Formula & Space group & System & Functional & Remark & Result \\
\hline
As$_{5}$LiO$_{12}$ & Pm & - & r²SCAN+rVV10 & - & shear modulus 51 GPa; Young's modulus 128 GPa \\
ordered BeSn$_{0.5}$Si$_{0.5}$P$_{2}$ & Pmn2$_{1}$ & - & an optimally tuned hybrid with spin-orbit coupling & - & computed band gap 1.37 eV \\
As$_{6}$Ir$_{7}$Mg$_{4}$ & Im-3m & - & DFT (r2SCAN) & - & net magnetic moment 0.00 μB/atom \\
Ba4NiPt3Si4 & R3 & - & DFT (r2SCAN) & - & volume 24.3 Å³/atom \\
Cu2GaAlO4 & P2/c & - & hybrid DFT (HSE06) & - & volume 10.5 Å³/atom \\
Li2TiN2 & Pmma & - & DFT (r2SCAN) & - & net magnetic moment 0.00 μB/atom \\
Mg$_{4}$Rh$_{2}$Te$_{7}$ & P6$_{3}$/mmc & - & DFT (r2SCAN) & - & formation energy -0.74 eV/atom \\
GeS2 & P3221 & (11-22) surface & r²SCAN+rVV10 & may be polar & surface energy 0.37 J/m2 \\
Be2Sn3Se3S3Br4 & P2/m & - & DFT (r2SCAN) & - & formation energy -0.73 eV/atom \\
Ga$_{2}$Rh$_{2}$Ti & P-3m1 & - & DFT (r2SCAN) & - & bulk modulus 165 GPa \\
IrNiP & P4/nmm & (111)-oriented surface, slab: large & RPBE & - & adsorption energy of H by RPBE -0.57 eV; adsorption energy of S by RPBE -1.83 eV; adsorption energy of H less that of S by RPBE 1.26 eV \\
C$_{3}$V$_{2}$W & Immm & (130)-oriented surface & DFT (r2SCAN) & - & work function 4.28 eV \\